DFT results

Task: estimate the SevenNet-l3i5 (machine-learned potential) result for SrScPt2Ga2 (P-3m1).
Answer: bulk modulus 83 GPa

Q: What does r²SCAN give for BePbPSb (Cc) (in the unit cell of BeSnPSb)?
A: The bulk modulus is 68 GPa.

Q: What does PET-OMat-S (machine-learned potential) give for CaNiSi2 (Cmmm)?
A: The bulk modulus is 92 GPa.

Q: What does PET-OMAD-S (machine-learned potential) give for K2NiF4-type Ba2ZrO4?
A: The bulk modulus is 110 GPa.

Q: What does r²SCAN give for Ru3RhNiAl5 (P4mm)?
A: The bulk modulus is 208 GPa.

Q: What does PBEsol give for RbCuAg2Se2 (C2/m)?
A: The bulk modulus is 15 GPa.

Task: estimate the MACE-MPA-0 (machine-learned potential) result for Na2GaI3 (C2/c).
Answer: bulk modulus 16 GPa

Q: What does rev-vdW-DF2 give for ReSSe (P3m1)?
A: The bulk modulus is 41 GPa.

Q: What does SevenNet-l3i5 (machine-learned potential) give for MoPd5 (P-62m)?
A: The bulk modulus is 174 GPa.

Q: What does r²SCAN+rVV10 give for SiMnSe4 (C2/m) (on the lattice of TiMnSe4)?
A: The bulk modulus is 34 GPa.

Task: estimate the SevenNet-0+D3(BJ) (machine-learned potential) result for AsOF (P21/c).
Answer: bulk modulus 16 GPa

Task: estimate the PET-MAD-S 1.6 (machine-learned potential) result for Sc2InS (R-3m).
Answer: bulk modulus 73 GPa

Q: What does MACE-MPA-0 (machine-learned potential) give for WAlF6 (Fm-3m)?
A: The bulk modulus is 103 GPa.

Task: estimate the HSEsol result for SbCr2AlO6 (R3).
Answer: bulk modulus 213 GPa

Q: What does HSE06 give for Ca2MgAuN (P4/mmm)?
A: The bulk modulus is 64 GPa.

Task: estimate the r²SCAN+rVV10 result for Sn3PtSSe7 (Cm).
Answer: bulk modulus 36 GPa